Simulation summary

bare W(110), reaction Hf(NMe2)4 → C8H23HfN4* + H* (by C-H scission; Hf(NMe2)4 = tetrakis(dimethylamido)hafnium) at a full inhibitor layer of benzotriazole (bound by benzotriazole → C6H5N3*; 2.0 per nm²), less one molecule per cell,, 1.48 nm² cell, gas at 10 Pa by transition-state theory on optB88-vdW//r2SCAN+rVV10 (remark: not checked against measurements; with estimated vibrations) => log10 of the site-normalised net rate (s⁻¹) at 150 °C, parallel reactions not considered 4.1, log10 of the site-normalised net rate (s⁻¹) at 250 °C, parallel reactions not considered 4.1, log10 of the site-normalised net rate (s⁻¹) at 350 °C, parallel reactions not considered 3.9
Ge–Si scission in SiGe by F⁻(aq) with NH$_4$⁺(aq) (cluster model: GeH$_2$(SiH$_3$)-SiH$_3$), 3 extra explicit H2O, [preassociated etchant] = 1 M, direct route, no adduct by PBE0-D3(BJ)/SMD//B3LYP-D4 (remark: this method missed its lab check) => Gibbs energy change ΔG for forming the prereaction complex from the separated reactants at 25 °C 28.6 kJ/mol, Gibbs energy of the first transition state relative to the separated reactants (Ge-F forms, Ge-O forms and Ge-Si breaks, 25 °C) 175.8 kJ/mol, free energy at 25 °C of the bond-cleaved intermediate with a new group on the centre, relative to the isolated reactants 174.9 kJ/mol, Gibbs free energy of the second transition state (H transfer) relative to the separated reactants at 25 °C 172.8 kJ/mol, relative Gibbs energy of the post-reaction complex (25 °C, separated reactants as zero) 73.3 kJ/mol
outward hopping of H atoms at the NiSi(111) surface with Ni/Si termination, axes b < a < c, the most weakly bound atom of an adsorbed layer of 10.4 H atoms/nm² (8 per cell), with the others left on the surface, from its most stable site up to 2.15 Å deep to that on the surface, no tunneling by r2SCAN+rVV10 + harmonic transition-state theory on rescaled rev-vdW-DF2 geometries and vibrations (remark: not checked against measurements) => log₁₀(k/s⁻¹) at 200 °C 12.2, log₁₀(k/s⁻¹) at 300 °C 12.4, log₁₀(k/s⁻¹) at 400 °C 12.5
MoF$_5$ + SiH$_2$Cl$_2$ → MoClF$_4$ + SiH$_2$ClF (gas-phase ligand exchange) by transition-state theory with Eckart tunneling on PBE0-D3(BJ)//ωB97X-D3(BJ) (remark: not checked against measurements) => base-10 logarithm of the limiting high-pressure rate constant k$_∞$ in cm³ molecule⁻¹ s⁻¹ at 100 °C -17.8, base-10 logarithm of the limiting high-pressure rate constant k$_∞$ in cm³ molecule⁻¹ s⁻¹ at 200 °C -17.3, base-10 logarithm of the limiting high-pressure rate constant k$_∞$ in cm³ molecule⁻¹ s⁻¹ at 300 °C -16.9, base-10 logarithm of the limiting high-pressure rate constant k$_∞$ in cm³ molecule⁻¹ s⁻¹ at 400 °C -16.5
elementary step Si$_2$Cl$_6$* → SiCl$_2$SiCl$_3$* + Cl* at the Co/Si-terminated (100) surface of CoSi by harmonic transition-state theory on optB88-vdW//rev-vdW-DF2 (remark: the same calculation in rev-vdW-DF2 missed its lab check on barriers) => log10 of the rate constant of the forward reaction in s⁻¹ at 200 °C 11.8, log10 of the rate constant of the forward reaction in s⁻¹ at 300 °C 12.0, log10 of the rate constant of the forward reaction in s⁻¹ at 400 °C 12.1, log10 of the reactive sticking coefficient at 300 °C 0.0
CH$_3$N* on Si-terminated t-MoSi$_2$(112) by rev-vdW-DF2 => smallest bond length between N of the adsorbate and Si of the surface 1.80 angstrom, smallest bond length between N of the adsorbate and Mo of the surface 2.26 angstrom, carbon–hydrogen bond length in the adsorbate 1.10 angstrom, carbon–nitrogen bond length in the adsorbate 1.48 angstrom
CH⁻ + CF fragmentation channel in DEA to gaseous C$_2$HF, parent molecule: fluoroacetylene by B2GP-PLYP-D3(BJ)//ωB97X-D3(BJ) (remark: not checked against measurements) => thermodynamic energy threshold E$_{thr}$ at 0 K 6.33 eV
Cu in Fm-3m, Ta migration by the vacancy mechanism, path: the lowest for long-range travel, on Cu's site, paired with a vacancy of Cu by DFT-PBEsol (remark: a rival form or path lies close; this method missed its lab check) => pressure derivative of the migration barrier, dE_m/dP -0.4 Å^3, strain derivative of the migration barrier for biaxial strain in the (111) plane (tensile positive), minimum over orientations -34 meV/%, strain derivative of the migration barrier for biaxial strain in the (111) plane (tensile positive), maximum over orientations 44 meV/%, minimum strain derivative of the migration barrier over orientations, uniaxial stress along [100] (tensile strain positive) -73 meV/%, highest change in migration barrier per unit tensile strain over all orientations, uniaxial stress along [100] 37 meV/%
acetic acid adsorbed on β-Si3N4(0001) with 6.0 NH2 and 6.0 NH per nm², molecular adsorbate, areal density 0.67 nm⁻² by rev-vdW-DF2//r2SCAN+rVV10 (remark: not checked against measurements) => E$_{ad}$ (negative values indicate attraction to the surface) -0.69 eV
ZrCl$_4$ in No. 13 by r2SCAN+rVV10//rev-vdW-DF2 (remark: not checked against measurements; has imaginary modes) => E$_f$ -2.16 eV per atom [experimental value: formation enthalpy -234.17 kcal/mol (298 K, chlorination calorimetry)]
SnCuLi$_2$ in No. 216 by PBEsol + Boltzmann transport with electron-phonon scattering (remark: the same calculation in r2SCAN missed its lab check on Hall coefficients for a constant mean free path) => ordinary Hall coefficient for ω$_{cτ}$ ≪ 1 at 295 K (R$_H$ < 0 for electrons) 1.99 ×10⁻¹⁰ m³/C, phonon-limited μ$_H$(295 K) 29 cm2/V·s
reaction TiCl4* + Si* → TiCl3* + SiCl* on Si/Ti-terminated C54-TiSi2(131) (axes a < b < c) by r2SCAN+rVV10//rev-vdW-DF2 (remark: this method puts whole depositions too far uphill) => ΔE$_{rxn}$ (species adsorbed separately) -0.09 eV